Calculated properties

r2SCAN+rVV10 gives adsorbed MoO₂Cl₂ on bare Ru(0001) (coverage 0.99 per nm², intact) (remark: partly dissociated, with a bond stretched by over 18%; at best metastable, as a reacted form is lower in r2SCAN+rVV10) a shortest interfacial Cl-Ru bond, adsorbate Cl to substrate Ru of 2.53 Å, a shortest interfacial Mo-Ru bond, adsorbate Mo to substrate Ru of 2.44 Å, a shortest interfacial O-Ru bond, adsorbate O to substrate Ru of 2.08 Å, a largest Δd(Mo-Cl) on adsorption of 0.451 Å and a largest Δd(Mo-O) on adsorption of 0.111 Å.